DFT results

tetragonal MgRhCo2C (P4/mmm), neutral antisite C on the Co sublattice, 30-atom cell by DFT-PBEsol -> average DOS within approximately ±0.4 eV of the Fermi level 0.859 states/eV per atom, spin polarization around the Fermi energy -29.35 %, total spin moment per cell 5.298 μ_B, max. atomic spin moment m_s 0.678 μ_B
hexagonal CoCuSn2 (P-6m2), neutral antisite Sn on the Cu sublattice, 32-atom cell by DFT (r2SCAN) -> average displacement of first-nearest-neighbor atoms away from the defect site 0.164 Å, max. displacement of host atoms 0.228 Å
tetragonal NiAgAl2 (P4/mmm), neutral antisite Ni on the Al sublattice, 32-atom cell by DFT-PBEsol -> average DOS within approximately ±0.4 eV of the Fermi level 0.337 states/eV per atom
monoclinic ZrTa5Mo6 (C2/m), neutral antisite Zr on the Mo sublattice (14-fold site), 24-atom cell by DFT (r2SCAN) (remark: doubtful: the result may have an error that comes from the set-up or the analysis) -> average displacement of first-nearest-neighbor atoms away from the defect site 0.030 Å